{"compound": "FeBe2", "space_group": "Fd-3m", "method": "DFT (r2SCAN)", "D_calc [g/cc]": 4.72, "formation energy with respect to competing phases [meV/atom]": 6, "cohesion energy [eV atom⁻¹]": 4.31, "density of states at the Fermi energy [per eV per atom]": 0.32, "measured": "FeBe2 (P63/mmc): density = 4.632 g/cm³ (X-ray density)"}
{"compound": "Ca2Si5N8", "space_group": "Cc", "method": "DFT (r2SCAN)", "D_calc [g/cc]": 3.07, "formation energy with respect to competing phases [meV/atom]": -38, "cohesion energy [eV atom⁻¹]": 5.80}
{"compound": "Co3BeSi4", "space_group": "R3", "method": "DFT (r2SCAN)", "D_calc [g/cc]": 5.84, "cohesion energy [eV atom⁻¹]": 4.81, "density of states at the Fermi energy [per eV per atom]": 0.332}
{"compound": "CaSc4B4ON2", "space_group": "P-3m1", "method": "DFT (PBEsol)", "D_calc [g/cc]": 3.90, "formation energy with respect to competing phases [meV/atom]": 114, "density of states at the Fermi energy [per eV per atom]": 0.24}
{"compound": "Ba10HgPtV6O24", "space_group": "P-6", "method": "r²SCAN+U", "D_calc [g/cc]": 5.17, "formation energy with respect to competing phases [meV/atom]": 78}
{"compound": "Pb4Sb2Te", "space_group": "R-3m", "method": "DFT (r2SCAN)", "D_calc [g/cc]": 8.37, "formation energy with respect to competing phases [meV/atom]": 2, "density of states at the Fermi energy [per eV per atom]": 0.03}
{"compound": "KGaTe2", "space_group": "I4/mcm", "method": "r²SCAN+rVV10", "D_calc [g/cc]": 4.80, "formation energy with respect to competing phases [meV/atom]": -54, "cohesion energy [eV atom⁻¹]": 3.08}
{"compound": "LiRu7N", "space_group": "Imm2", "system": "no spin", "method": "DFT (r2SCAN)", "D_calc [g/cc]": 10.72, "cohesion energy [eV atom⁻¹]": 5.67, "density of states at the Fermi energy [per eV per atom]": 0.721}
{"compound": "Ru3IrSb9Te3", "space_group": "R3", "method": "DFT (r2SCAN)", "D_calc [g/cc]": 8.07, "formation energy with respect to competing phases [meV/atom]": 3, "cohesion energy [eV atom⁻¹]": 3.82}
{"compound": "CdZnTeBr2", "space_group": "Imm2", "method": "DFT (r2SCAN)", "D_calc [g/cc]": 4.75, "formation energy with respect to competing phases [meV/atom]": 69, "cohesion energy [eV atom⁻¹]": 2.29}
{"compound": "KW3Te3", "space_group": "P6_3/m", "method": "r²SCAN+rVV10", "D_calc [g/cc]": 8.69, "formation energy with respect to competing phases [meV/atom]": -32, "cohesion energy [eV atom⁻¹]": 5.18, "density of states at the Fermi energy [per eV per atom]": 0.16}
{"compound": "MoSb2O6", "space_group": "Aea2", "system": "without spin polarization", "method": "DFT (r2SCAN)", "D_calc [g/cc]": 5.59, "cohesion energy [eV atom⁻¹]": 4.79}
{"compound": "CoNiBe2", "space_group": "P4/mmm", "method": "r²SCAN+rVV10", "D_calc [g/cc]": 6.62, "formation energy with respect to competing phases [meV/atom]": 7, "density of states at the Fermi energy [per eV per atom]": 0.42}
{"compound": "ZrI2", "space_group": "P6_3/mmc", "method": "DFT (r2SCAN)", "D_calc [g/cc]": 5.88, "formation energy with respect to competing phases [meV/atom]": 33, "cohesion energy [eV atom⁻¹]": 3.74}
{"compound": "La3Bi2Te3", "space_group": "P6_3/mcm", "method": "r²SCAN+rVV10", "D_calc [g/cc]": 7.65, "formation energy with respect to competing phases [meV/atom]": 150, "cohesion energy [eV atom⁻¹]": 4.57, "density of states at the Fermi energy [per eV per atom]": 0.88}
{"compound": "BeAl2SiN4", "space_group": "I-42m", "method": "DFT (r2SCAN)", "D_calc [g/cc]": 3.25, "formation energy with respect to competing phases [meV/atom]": 50, "cohesion energy [eV atom⁻¹]": 5.82}
{"compound": "schafarzikite-type NiSb2O4", "method": "r²SCAN+U", "D_calc [g/cc]": 5.75, "formation energy with respect to competing phases [meV/atom]": -28}
{"compound": "IrWO6", "space_group": "R-3", "method": "r²SCAN+U", "D_calc [g/cc]": 7.58, "formation energy with respect to competing phases [meV/atom]": 97, "density of states at the Fermi energy [per eV per atom]": 0.14}
{"compound": "TiNbAl2", "space_group": "P4/mmm", "method": "DFT (PBEsol)", "D_calc [g/cc]": 5.05, "formation energy with respect to competing phases [meV/atom]": 4, "density of states at the Fermi energy [per eV per atom]": 0.62}
{"compound": "B2 TiZn", "space_group": "Pm-3m", "method": "DFT (r2SCAN)", "D_calc [g/cc]": 6.18, "cohesion energy [eV atom⁻¹]": 3.31, "density of states at the Fermi energy [per eV per atom]": 0.226}
{"compound": "CuBe2AlS4", "space_group": "I-4", "method": "DFT (r2SCAN)", "D_calc [g/cc]": 3.02, "formation energy with respect to competing phases [meV/atom]": 17, "cohesion energy [eV atom⁻¹]": 4.44}
{"compound": "La2Sc2O", "space_group": "P4/mmm", "method": "DFT (r2SCAN)", "D_calc [g/cc]": 5.27, "formation energy with respect to competing phases [meV/atom]": 3, "cohesion energy [eV atom⁻¹]": 5.03, "density of states at the Fermi energy [per eV per atom]": 0.65}
{"compound": "Cs3VTe4", "space_group": "P2_13", "method": "r²SCAN+rVV10", "D_calc [g/cc]": 4.43, "formation energy with respect to competing phases [meV/atom]": 32, "cohesion energy [eV atom⁻¹]": 3.12}
{"compound": "rock-salt LaO", "space_group": "Fm-3m", "method": "r²SCAN+rVV10", "D_calc [g/cc]": 7.62, "cohesion energy [eV atom⁻¹]": 6.67, "density of states at the Fermi energy [per eV per atom]": 0.51}